Simulation summary

compound  case  method  remark  binding energy (positive if bound) relative to interstitial H 2.1 Å into the amorphous Al2O3 (Fermi level at the CBM of amorphous Al2O3) [eV]
V_O + H near the interface of a-Al2O3 on a-SiO2  1.2 Å into the amorphous Al2O3 from interface 1  DFT-HSE06  one site in one model; not checked against measurements  0.70